## NiMn$_3$ in No. 194
r2SCAN results
shear modulus of elasticity: 65 GPa
Young modulus: 164 GPa

## orthorhombic MoPO4 in Cmcm, No. 63
r2SCAN+U results
shear modulus of elasticity: 59 GPa
Young modulus: 151 GPa

## Mn$_3$N in No. 182
r2SCAN results
shear modulus of elasticity: 77 GPa
Young modulus: 181 GPa

## La4Fe3Ru in R-3m
r2SCAN results
shear modulus of elasticity: 10 GPa
Young modulus: 27 GPa

## AlFe$_3$F$_{12}$ in No. 5
r2SCAN+U results
shear modulus of elasticity: 43 GPa
Young modulus: 104 GPa

## Ti$_2$Li$_2$Te$_3$ in No. 194
r2SCAN results
shear modulus of elasticity: 24 GPa
Young modulus: 61 GPa

## Al$_4$Fe$_2$Zn$_3$Te$_{12}$ in No. 1
r2SCAN+rVV10 results
shear modulus of elasticity: 19 GPa
Young modulus: 49 GPa

## Sn$_3$ZnSb$_2$ in No. 119
r2SCAN+rVV10 results
shear modulus of elasticity: 26 GPa
Young modulus: 66 GPa